PBEsol run on Sb2S3, sheet, -1% biaxial strain in its plane finished: ionisation energy = 5.74 eV
r²SCAN run on ZrS2, sheet, +0.75% uniaxial strain along a shortest lattice vector finished: ionisation energy = 6.80 eV